DFT results

According to harmonic transition-state theory on RPBE//rev-vdW-DF2, SiCl4* scission to SiCl3* + Cl* on Si-terminated IrSi (011) (axis convention b < a < c) precovered by 10.2 P nm⁻² (1.57 nm² cell) (remark: the surface itself rearranges; the layer rearranges into a higher form than its reference, and a lower one may exist; an adsorbed state may be short-lived; DFT didn't follow the whole path) has a log10 of the reverse rate coefficient in s⁻¹ per surface site at 300 °C, for unit coverages of the reacting species of 8.1.
According to r2SCAN+rVV10, the etch step F(g) → F (on the site's own Ge), with none of the surface's bonds parted (the first reaction of F• near the Ge-Ge back bond of (*Ge)3GeCl) on chlorine-terminated germanium (111) with one Ge-Cl bond per top-layer atom (1.25 nm² cell) (remark: a state is metallic, and so sensitive to the k-mesh; the etchant has already bound at the start; the saddle may be that of another motion) has a Ge-F distance at the transition state (a bond that the reaction forms) of 2.09 Å.